| compound | symmetry | system | method | remark | result |
|---|---|---|---|---|---|
| the reactant complex of the gas-phase insertion WCl5 + GeH2 → W(GeH2Cl)Cl4 | - | doublet | PBE0-D3(BJ)//ωB97X-D3(BJ) | not checked against measurements; strong spin-orbit coupling is left out | enthalpy at 298 K with respect to the infinitely separated reactants -122.8 kJ/mol |
| α-quartz SiO2(10-10) with 7.6 vicinal silanols per nm² | - | C atom (in C2H6In; bonded to 3 H and In; one of 2 alike) of the adsorbed product of the step O-H* + InMe3 → O-InMe2* + CH4, coverage 0.76 per nm² | HSE06 ΔSCF on r2SCAN+rVV10 geometries | not checked against measurements; the product may have lower forms | ΔE$_{B}$(C 1s) relative to gas-phase TMIn (C bound to 3 H and In) 0.03 eV |
| β-ZrF$_{4}$(100) with one additional formula unit of ZrF$_{4}$ | - | reaction Zr(OiPr)* + 3 F* → ZrF3(OiPr)(g) at the added Zr atom (originally bonded to 6 F), 1.54 nm² cell | r2SCAN+rVV10 | not checked against measurements | energy to desorb the etch product 2.46 eV |
| abstraction reaction W(CH$_{3}$)$_{6}$ + H → W(CH$_{2}$)(CH$_{3}$)$_{5}$ + H$_{2}$ in the gas phase | - | - | PW6B95-D3(BJ)//ωB97X-D3(BJ) | the same calculation in ωB97M-V missed its lab check on transition metals' reaction enthalpies; a species has a lower, rearranged form | molar reaction enthalpy Δ$_{r}$H at T = 298 K -30.5 kJ/mol |
| diamond (C) | - | interstitial Cu, charge -2, 1 unpaired electron, no free-carrier scattering, 1e20 defects/cm³ | PBEsol (partly with r2SCAN force constants) + T-matrix and Boltzmann transport | the same calculation in r2SCAN missed its lab check on dopants that give free carriers; leaves out scattering by the defect's spin or reorientation; from a small supercell, whose images affect the defect strongly | lattice thermal conductivity at room temperature with defect scattering from force-constant changes only (defect mass neglected) 503 W/m-K |
| Ta(CH$_{3}$)$_{3}$Cl$_{2}$* → Ta(CH$_{2}$)(CH$_{3}$)$_{2}$Cl$_{2}$* + H* elementary reaction on Al-terminated Al$_{3}$Ta ((110) facet) with an H precoverage of 17.2 per nm² | - | 1.4 nm² cell | rev-vdW-DF2 | the surface itself rearranges; the layer rearranges into a higher form than its reference, and a lower one may exist; the search may have missed a lower arrangement of the layer; may include a further rebuilding of the surface; a lower path may have been missed | length of the breaking C-H bond in the transition state 1.63 Å; ν$_{imag}$ of the transition state (magnitude, slab frozen) 1217 cm^-1; net Bader charge of the adsorbate at the transition state -1.04 e; ZPVE correction to the forward barrier height -0.13 eV |
| a bilayer of GaSe-type Ga2SeTe (Se-Ga-Ga-Te from the bottom) midway between AbbA BccB and AbbA CaaC stacking | - | sites lettered from the bottom, anions in capitals | HSE06-D3(BJ) on r2SCAN+rVV10 geometries | not checked against measurements | change in electrostatic potential from the bottom vacuum to the top vacuum 666.3 mV |
| cleavage of Si(SiH$_{3}$)$_{2}$(OH)-H at the Si-H bond by HF in the presence of H$_{3}$O⁺ in aqueous solution, as a model of silicon | - | 3 further explicit waters, etchant at 1 mol/L, its parts already together, an alternative to the lowest path found, associative path | DLPNO-CCSD(T)/CBS//B3LYP-D4 plus ωB97M-V/SMD solvation | this method missed its lab check | maximum Gibbs energy rise from the reactants or any minimum to a later transition state at 25 °C 80.8 kJ/mol |
| V_O near the nitrided SiO$_{2}$/polar-face 4H-SiC interface | - | 5.6 Å into the amorphous SiO2 from interface 1, the Si face, (0001), of 4H-SiC against nitrided SiO2, total charge 0, reaction: Si-Si + HF → Si-F + H-Si | r2SCAN+rVV10 | one path at one site in one model; may include a change elsewhere in the stack; more than one step, with one saddle converged; not checked against measurements | E$_{TS}$ − E$_{FS}$ 4.08 eV |
| the aqueous cleavage of the Al-O bond of AlF2(H2O)-OAl(OH)2(H2O) (a cluster model of Al2O3) by water | - | 3 further explicit waters, in pure water, hydrolysis | ωB97M-V/SMD//B3LYP-D4 | this method missed its lab check; includes the metal's uptake of water; the metal may hold too few waters; forms with a further bridge, which can be much lower, were left out | product-complex free energy at 25 °C, referenced to the free reactants -28.0 kJ/mol |
| beta-Ga$_{2}$O$_{3}$ | #12 | O self-interstitial paired with Zr on the Ga site, charge -1, on the Ga site with 6 O at 1.94 to 2.07 Å | r2SCAN | such values missed their lab check, which had only other elements | initial-state Ga 2p BE shift vs. the perfect crystal (avg. of 2 atoms, 2.3 Å from defect center) -0.93 eV; initial-state chemical shift of the gallium 2p binding energy for one atom 2.9 Å from the centre of the defect, referenced to the perfect lattice -0.19 eV; initial-state chemical shift of the gallium 2p binding energy for one atom 3.5 Å from the centre of the defect, referenced to the perfect lattice -0.58 eV; initial-state chemical shift of the gallium 2p binding energy for one atom 3.9 Å from the centre of the defect, referenced to the perfect lattice -0.28 eV |
| CCCHCHCC/Rh(100) | - | - | optB88-vdW//rev-vdW-DF2 | the same calculation in rev-vdW-DF2 missed its lab check | ΔE$_{form}$ (ref. CH$_{4}$(g) and H$_{2}$(g)) 6.21 eV |